Al$_2$NiHf in Cmcm, No. 63 | r²SCAN | formation energy -0.6 eV atom⁻¹
Ba2Zn3In in Fmmm | r²SCAN | indium 5p occupation number per atom 3.5 | indium 5p band centre (filled states only, Fermi level at zero) -1.39 eV
TiVS3 in R-3 | r²SCAN | theoretical E$_g$ 0.2 eV
PtNpPH in P3m1, No. 156 | r²SCAN | magnetic moment 1.0 μ_B/atom